Calculated properties

According to GGA-PBEsol, tetragonal K3TaNb2O9 [P4mm, #99] ([110]–[001] shear strain: +1.5%) (remark: doubtful: the cells may differ in a second way, such as a distortion that only some of them made, so their differences needn't come from the stated change) has a hole effective mass m_h* harmonically averaged over directions of 1.642 m_e and a strain energy E_s of -0.274 meV/atom.
According to r²SCAN, a sheet of HfPtS2Se2 (+0.8% biaxial strain in its plane) has a hole effective mass m_h* harmonically averaged over directions of 0.377 m_e, a strain energy E_s of 1.144 meV/atom and a mean in-plane stress (σ_xx + σ_yy)/2 (negative in compression) of 0.673 N/m.
At the GFN1-xTB (tight binding) level, monoclinic Si2GeN4 [P21/m, #11] shows a hole effective mass m_h* harmonically averaged over directions of 2.071 m_e.
At the rev-vdW-DF2 level, hexagonal ordered W0.25Mo0.75Te2 [P-6m2, #187] (remark: doubtful) shows a hole effective mass m_h* harmonically averaged over directions of 1.654 m_e.
At the GGA-PBEsol level, rhombohedral CuAlTi2O6 [R3, #146] (-1.5% isotropic strain within the (0001) plane) (remark: doubtful: two programs disagree under PBEsol) shows a hole effective mass m_h* harmonically averaged over directions of 3.701 m_e.
According to GGA-PBEsol, monoclinic InGa2BN4 [Cm, #8] (at a pressure of 5 GPa) has a hole effective mass m_h* harmonically averaged over directions of 0.464 m_e.
At the GGA-PBEsol level, monoclinic TaVO5 [P2/m, #10] (remark: doubtful) shows a hole effective mass m_h* harmonically averaged over directions of 2.249 m_e.
According to PW91, cubic KNaZn2F6 [Fm-3m, #225] (uniaxially strained by +3% along [001], zero transverse strain) (remark: doubtful) has a hole effective mass m_h* harmonically averaged over directions of 1.129 m_e.
According to GGA-PBEsol, rhombohedral AgBiSeTe [R3m, #160] has a hole effective mass m_h* harmonically averaged over directions of 0.249 m_e.
At the GGA-PBEsol level, triclinic Mg4Hf2SiGeN8 [P1, #1] shows a hole effective mass m_h* harmonically averaged over directions of 2.551 m_e.
At the GLLB-SC level, trigonal SnSi5C6 [P3m1, #156] (-2.4% isotropic strain within the (0001) plane) shows a hole effective mass m_h* harmonically averaged over directions of 0.641 m_e.
At the r²SCAN level, rhombohedral Mg2ZrGeO6 [R3, #146] (remark: doubtful) shows a hole effective mass m_h* harmonically averaged over directions of 4.433 m_e.